Simulation summary

With r2SCAN, we obtain for a neutral K-on-Au antisite in RbKAuSb in Ama2 (32-atom cell) a mean outward shift of the defect site's first shell of neighbours of 0.177 Å and a largest shift of a host atom of 0.444 Å.

Calculations on orthorhombic MnCo2Ni5 in Fmm2, #42 with MACE-MPA-0 (machine-learned potential) yield a shear modulus (Hill average) of 89.18 GPa, a Young's modulus (Hill average) of 230.7 GPa, a Poisson's ratio (Hill average) of 0.293, a longitudinal speed of sound in a polycrystal of 5.933 km/s, a transverse speed of sound in a polycrystal of 3.208 km/s and an elastic Debye temperature of 476.9 K.

Calculations on the (110) facet of tetragonal SrLa5In4 in P4/mmm, #123 (8.3 Å thick film) with PBEsol yield a work function of 3.10 eV.

Calculations on the (11-20) facet of rhombohedral Ti2VMoC4 in R3m, #160 (7.5 Å thick film) with r2SCAN yield a work function of 3.96 eV.